First-principles data

When AbA BcB CaC AbA BcB CaC AbA BcB-stacked 8-layer WS2 (stacking notation starts at the bottom, capitals mark anions) is calculated with rev-vdW-DF2 with spin-orbit coupling (remark: not checked against measurements), the zone-center VBM energy with the top-side vacuum level set to zero is -5.447 eV, the layer 1 contribution to the VBM (layers counted from the bottom) is 0.00 %, the layer 2 contribution to the VBM (layers counted from the bottom) is 0.00 %, the layer 3 contribution to the VBM (layers counted from the bottom) is 0.00 %, the layer 4 contribution to the VBM (layers counted from the bottom) is 2 % and the layer 5 contribution to the VBM (layers counted from the bottom) is 9 %.
We ran r²SCAN+rVV10 on multilayer WSe2 with 5 layers in AbA–BcB–CaC–AbA–BcB registry (stacking notation starts at the bottom, capitals mark anions) (remark: not checked against measurements) and found that its zone-center VBM energy with the top-side vacuum level set to zero is -5.143 eV, its layer 1 contribution to the VBM (layers counted from the bottom) is 1 %, its layer 2 contribution to the VBM (layers counted from the bottom) is 8 %, its layer 3 contribution to the VBM (layers counted from the bottom) is 30 %, its layer 4 contribution to the VBM (layers counted from the bottom) is 45 % and its layer 5 contribution to the VBM (layers counted from the bottom) is 16 %.